Computed values

- β-phase ZrF₄(1̄11), ligand transfer F* + SiCl4 → Cl* + SiFCl3, which hands Cl to a top Zr atom (originally bonded to 6 F), simulation cell with a 1.80 nm² cross-section parallel to the surface: rev-vdW-DF2//r²SCAN+rVV10 (remark: r2SCAN+rVV10 missed its lab check on barriers) forward activation barrier starting from the adsorbed reactant 0.98 eV, transition state energy with respect to the separated reactants 0.58 eV, reverse activation energy from the adsorbed products 1.06 eV, overall activation energy with desorption included, taken as the largest climb from any state to a later one 0.98 eV
- AlHBr adsorbed on Al-terminated Al3Ti(110): rev-vdW-DF2 Bader charge on the adsorbate (net) -0.72 e, Δφ on adsorption at 1.4 nm² per adsorbate 0.35 eV, highest unscaled harmonic adsorbate frequency ω_max 1264 1/cm
- N on O's site with added F near the interface of amorphous SiO2 on amorphous InGaZnO4 (model 2), 3.5 Å into the amorphous InGaZnO4 from interface 1: r2SCAN (remark: one site in one model; shallow levels aren't counted; includes a wider rearrangement of the stack) stable defect charge at EF − EV = 0, with EV that of a-InGaZnO₄ 4 e, q at EF = E_CBM of amorphous InGaZnO₄ -2 e
- Y₃Rh₂Si₃ (space group Cmcm), r²SCAN geometry, a < b < c setting: r²SCAN with spin–orbit coupling + Boltzmann transport with a constant relaxation time (remark: the same calculation in r2SCAN missed its lab check on Hall coefficients for a constant mean free path; the mean Hall coefficient's sign depends on the scattering that is assumed) ordinary low-field Hall coefficient RH for B ∥ a at 295 K (negative for electrons) 3.44 ×10⁻¹⁰ m³/C, initial slope dρ_H/dB of the ordinary Hall resistivity for B ∥ b at 295 K (negative if electron-like) 0.812 ×10⁻¹⁰ m³/C, ordinary Hall resistivity per unit field ρH/B at 295 K for weak B along c (negative for electron-like conduction) 4.78 ×10⁻¹⁰ m³/C, 295 K ordinary Hall coeff. (low field, avg. over directions, − for electrons, + for holes) 3.01 ×10⁻¹⁰ m³/C
- gas-phase electron-impact dissociative ionization CH₂FI + e⁻ → H⁺ + CHFI + 2e⁻: PBE0-D3(BJ)//ωB97X-D3(BJ) reaction threshold energy from thermochemistry at 0 K 17.67 eV
- interstitial oxygen in amorphous InGaZnO₄, at a site where it rests at charge 0 as a peroxide ion, with O bonded to Zn at 2.05 Å, Ga at 2.07 Å, and O bonded to Ga at 1.95 Å, Zn at 2.10 Å, In at 2.28 Å, Fermi level at the conduction band minimum, against ½O2: DD-PBE0 (remark: a learned potential made the glass; not checked against measurements, and a related check on crystals missed; one site in one model) energy required to form the defect in charge state 0 1.11 eV, energy required to form the defect in charge state -2 -1.98 eV
- the gas-phase oxidative addition RhCl(CO)2 + CH3CH2I → Rh(C2H5)ClI(CO)2: ωB97X-D3(BJ) Hirshfeld partial charge on Rh in the reaction product 0.31 e
- gas-phase DEA channel Rh(PF₃) + e⁻ → Rh⁻ + PF₃: CCSD(T)//ωB97X-D3(BJ) (remark: not checked against measurements; an atom's spin-orbit lowering may be too small) reaction threshold energy from thermochemistry at 0 K 1.10 eV
- amorphous In-Ga mixed oxide with a molar In-to-Ga ratio of 3:1, In atom (neighbours O at 2.10, 2.12, 2.13 and 2.20 Å; nearest metal Ga at 3.13 Å; 2.39 Å from the defect) at an O vacancy (charge +1; the missing O was bonded to 2 In and 1 Ga; nearest metals Ga at 2.0 Å, In at 2.3 Å, In at 2.4 Å, Ga at 2.9 Å and In at 3.5 Å): r2SCAN (remark: not checked against measurements; a learned potential made the glass; it may ionize in a larger cell; this method's Ga and In couplings were 30 to 70% too small in two measured radicals; the isotropic part lacks core polarization; this form is never the stable one in HSE06) a_iso(¹¹⁵In) 481 MHz, A_min(¹¹⁵In) (hyperfine principal value of smallest magnitude) 472 MHz, middle eigenvalue of the In-115 hyperfine matrix (ordered by magnitude) 474 MHz, largest-magnitude principal value of the ¹¹⁵In hyperfine tensor 498 MHz
- hydroxylated m-ZrO₂(1̄11), OH_br density = 4.5 nm⁻² (br = bridging), reaction O-H* + O-Hf(NMe2)3* → (O)2Hf(NMe2)2* + HNMe2 (later ligand exchange; following O-H* + Hf(NMe2)4 → O-Hf(NMe2)3* + HNMe2; the grafted Hf is bonded to two O of the surface), cell cross-section 1.33 nm² parallel to the surface: transition-state theory on RPBE//r²SCAN+rVV10 (remark: r2SCAN+rVV10 missed its lab check on barriers; may be largely strain) log10 of the rate constant in s⁻¹ at 100 °C 2.7, log10 of the rate constant in s⁻¹ at 200 °C 4.8, log10 of the rate constant in s⁻¹ at 300 °C 6.3, log10 of the rate constant in s⁻¹ at 400 °C 7.2
- gas-phase reaction Ir(Me-amd)(CO)2 → Ir(CO)2 + Me-amd, Me-amd: N,N'-dimethylacetamidinato: ωB97M-V//PBE0-D3(BJ) (remark: not checked against measurements; unsure, as CCSD(T) disagrees; spin-orbit coupling is treated only roughly) bond dissociation enthalpy (BDE) at 298 K 396.8 kJ/mol, G(products) − G(reactants) at 298 K and 1 bar 344 kJ/mol, G(products) − G(reactants) at 500 K and 1 bar 305 kJ/mol, G(products) − G(reactants) at 700 K and 1 bar 267 kJ/mol
- ionization equilibrium C₂HF₃O₂ ⇌ H⁺ + C₂F₃O₂⁻ (aqueous), ligand, in any protonation state: trifluoroacetate: LC-ωPBE-D3(BJ)/SMD//B3LYP-D4 with no outer waters and a literature proton hydration energy (remark: the same calculation in ωB97M-V/SMD missed its lab check; the method's mean absolute error on like measurements is 3.8 log units) acid ionization constant (pK_a) at 25 °C -0.4
- CH₃CH₂CH₃ adsorbate on Mo(111): detailed balance with unit sticking on r²SCAN+rVV10//rev-vdW-DF2 (remark: the same calculation in rev-vdW-DF2 missed its lab check on binding energies) log10 of the desorption rate constant in s⁻¹ at 200 °C 10.3, log10 of the desorption rate constant in s⁻¹ at 300 °C 11.1, log10 of the desorption rate constant in s⁻¹ at 400 °C 11.6
- anatase TiO₂:Al,V (1 Al and 1 V at Ti sites, 16-formula-unit cell), most stable of the configurations tested, unstressed, P1 space group: r²SCAN+rVV10 (remark: not checked against measurements) normalised weight w_O at the valence band edge 0.96, relative contribution of V orbitals to the CB edge 0.58, relative contribution of Ti orbitals to the CB edge 0.28, relative contribution of O orbitals to the CB edge 0.14
- hydroxylated MgO(111), with 13.1 bridging OH per nm², band of the symmetric C-H stretch of CH3 bonded to Si (3 modes per cell) at the reacting site after the step O-H* + SiMe3(NMe2) → O-SiMe3* + HNMe2, 0.9 nm² cell: PBEsol (remark: not checked against measurements; the product may have lower forms; rough, from few k-points) IR intensity per cell summed over both in-plane directions 55 km/mol
- wurtzite AlN with Mg on 25% of the cation sites and Ge on 25% of the cation sites, stress-free, one quasi-random Al24Mg12Ge12N48 cell, single domain: PBEsol (remark: not checked against measurements) piezoelectric tensor element e33 1.31 C/m2, piezoelectric tensor element e31 -0.55 C/m2, piezoelectric tensor element e15 -0.34 C/m2, e31,f -0.96 C/m2
- the gas-phase oxygen transfer Ru(dmbd)(CO)2 + N2O → RuO(dmbd)(CO)2 + N2, dmbd: 2,3-dimethylbutadiene: PBE0-D3(BJ)//ωB97X-D3(BJ) (remark: the same calculation in ωB97M-V missed its lab check on transition metals' reaction enthalpies) molar reaction enthalpy ΔrH at T = 298 K -67.4 kJ/mol
- Ru(0001): cyclo[C(CC)CHCHC(CH₂)CHCH]* → cyclo[C(CC)CHCHC(CH)CHCH]* + H*: optB88-vdW//rev-vdW-DF2 (remark: the same calculation in rev-vdW-DF2 missed its lab check) activation energy (Ea) relative to the adsorbed reactant state 0.70 eV
- gaseous MoOF: PBE0-D3(BJ) energy of the broken-symmetry doublet relative to the quartet 52.0 kJ/mol
- anatase (titanium dioxide), substitutional Sn on the Ti site (SnTi), charge +1, spin 1/2, about C2v symmetry, nucleus: Sn with 6 O at 2.00 to 2.19 Å, part of the defect, 2.19 Å from the atom with the most spin: HSE06 (remark: the isotropic part lacks core polarization) isotropic ¹¹⁹Sn hyperfine coupling constant A_iso 125 MHz, anisotropic part (A∥ − a)/2 of the ¹¹⁹Sn hyperfine interaction 5.14 MHz
- amorphous Ga-Zn mixed oxide with a molar Ga-to-Zn ratio of 2:1, Ga atom (bonded to 4 O; 3.49 Å from the defect) at an O vacancy holding one H (charge -1; as H on metal; the missing O was bonded to 2 Ga and 1 Zn; nearest metals Ga at 1.3 Å, Ga at 2.0 Å, Zn at 2.1 Å, Ga at 3.1 Å and Ga at 3.3 Å): r2SCAN (remark: not checked against measurements; a learned potential made the glass; metals trap two of the electrons, and in HSE06 such forms are almost never as stable as charge +1; without the cell's charged background, about 0.2 eV higher per unit of positive charge; with the core hole its sign may differ) initial-state contribution to the Ga 1s binding energy shift from the average over Ga atoms in the defect-free film 0.23 eV, initial-state Ga 1s core-level binding energy shift relative to the same atom in the defect-free structure 0.16 eV
- bare (111)-oriented gold surface, ordered monolayer of the thiol C12H10S (R-SH → RS* + ½ H2, R = biphenyl-4-yl): BEEF-vdW on rev-vdW-DF2 geometries (remark: not checked against measurements; without the metal adatoms that real thiolates bind; without the herringbone reconstruction; a small difference, which magnifies errors) ΔE_rxn per additional molecule for a coverage change from 3.43 to 3.92 nm⁻² (exothermic if negative) 0.4 eV, ΔE_rxn per additional molecule for a coverage change from 3.92 to 4.58 nm⁻² (exothermic if negative) 0.6 eV
- bare (2×1) surface of three epitaxial Ge layers on Si(001), reaction SiH3CH3(g) → SiH2CH3* + H* (dissociative adsorption) at the two atoms of one dimer (bare Ge and bare Ge), cell cross-section 2.36 nm² parallel to the surface: transition-state theory on r²SCAN+rVV10 (remark: this method missed its lab check on barriers) log10 of the reaction rate per free site in s⁻¹ from the gas at 1 Torr and 400 °C 1.0, log10 of the reaction rate per free site in s⁻¹ from the gas at 1 Torr and 600 °C 1.4, log10 of the reaction rate per free site in s⁻¹ from the gas at 1 Torr and 800 °C 1.7, log10 of the reaction rate per free site in s⁻¹ from the gas at 1 Torr and 1000 °C 2.0, log10 of the rate coefficient in s⁻¹ for crossing the barrier out of the adsorbed state at 400 °C 8.1, log10 of the rate coefficient in s⁻¹ for crossing the barrier out of the adsorbed state at 600 °C 9.1
- uncovered (111) face of CoSi₂ with a terminal silicon–cobalt–silicon trilayer, C atom (bonded to O and Co) of intact adsorbed CoCp(CO)2, coverage = 0.91/nm2: RPBE ΔSCF on r²SCAN+rVV10 geometries (remark: its lab check passed, but had no case like this; partly dissociated, with a bond stretched by over 18%) carbon 1s electron binding energy below the Fermi level after calibration against a single experimental peak 286.36 eV
- R-type WS₂ homobilayer with AbA AbA stacking, biaxial strain of -2%, stacking sequence read from the bottom up, capital letters denote anions: LDA (remark: not checked against measurements) energy relative to AbA BcB stacking 58.48 meV per unit cell, vertical separation between the closest atomic planes of neighboring layers 3.675 Å
- surface reaction O₂_ads → 2 O_ads at the Al/Sc-terminated (111) surface of Al₃Sc: harmonic transition-state theory on optB88-vdW//rev-vdW-DF2 (remark: the same calculation in rev-vdW-DF2 missed its lab check on barriers; it probably has a faster way to split) log10(k1/s⁻¹), forward step, T = 200 °C 13.0, log10(k1/s⁻¹), forward step, T = 300 °C 13.0, log10(k1/s⁻¹), forward step, T = 400 °C 13.0, 300 °C reverse rate constant per site at unit coverages, log10(k/s⁻¹) -35.6, log10 of the reactive sticking probability at 300 °C 0.0
- [Ir(NH₃)₆]³⁺ complex in water, octahedral, S = 0: ωB97M-V/SMD//B3LYP-D4 with no outer waters iridium–ammonia Wiberg bond order 0.44
- alpha-Al2O3 (space group R-3c), interstitial Ir, charge -1, atom: Al with 5 O at 1.75 to 2.25 Å and 1 Ir at 2.20 Å, 2.2 Å from the defect: r²SCAN ΔSCF (remark: such values missed their lab check, which had only other elements) Al 2p core-level shift relative to the perfect crystal -1.39 eV, initial-state Al 2p binding-energy shift with respect to the pristine crystal -0.98 eV, final-state term of the Al 2p CLS (referenced to the defect-free bulk) -0.41 eV
- the gas-phase dissociation AlCl2(dmae)⁻ → AlCl(dmae)⁻ + Cl, dmae: 2-dimethylaminoethoxo: ωB97M-V//ωB97X-D3(BJ) (remark: not checked against measurements; the ion is at best metastable; a dipole-bound anion wouldn't show in this basis) dissociation energy (T = 0 K) 3.80 eV
- aqueous conversion of [Ce(H2PO4)(H2O)7]²⁺ (square antiprismatic, doublet, ligand bound by 1 phosphoryl O, protonated at phosphoryl O ×2) to [Ce(H2PO4)(H2O)8]²⁺ (capped square antiprismatic, doublet, ligand bound by 1 phosphoryl O, protonated at phosphoryl O ×2), balanced by liquid water; ligand, in any protonation state: phosphate: LC-ωPBE-D3(BJ)/SMD//B3LYP-D4 with no outer waters (remark: not checked against measurements) Gibbs energy change under standard-state conditions at 25 °C 13.3 kJ/mol
- one Y atom on a free-standing 1H-WS₂ sheet missing one complete WS_6 trigonal prism: RPBE on r²SCAN+rVV10 geometries (remark: not checked against measurements; the empty opening is metastable; leaving the opening costs more) Eb for penetration through the sheet, from the landing site 0.52 eV
- amorphous In-Ga-Zn oxide (In:Ga:Zn = 1:3:2), O atom (bonded to 1 In, 1 Ga and 1 Zn; 3.28 Å from the defect) at an O vacancy holding two H (charge +2; as one H on metal and a hydroxyl; the missing O was bonded to 2 Ga and 1 Zn; nearest metals Ga at 1.9 Å, Ga at 2.0 Å, Zn at 2.9 Å, Ga at 3.3 Å and Ga at 3.3 Å): r2SCAN (remark: such values missed their lab check; a learned potential made the glass) C_Q (e²qQ/h) of ¹⁷O 4.89 MHz, asymmetry ηQ of the quadrupole coupling tensor 0.07